- orthorhombic Mg8Au3Sn2 (Cmmm, #65): DFT (r2SCAN) interband ε2 (3 eV) 16, interband ε2 (5 eV) 3.6
- Zr4IrZn (I422): DFT (r2SCAN) interband ε2 (0.5 eV) 163, interband ε2 (0.75 eV) 81, interband ε2 (1 eV) 53, interband ε2 (1.25 eV) 36, interband ε2 (1.5 eV) 27, interband ε2 (2 eV) 19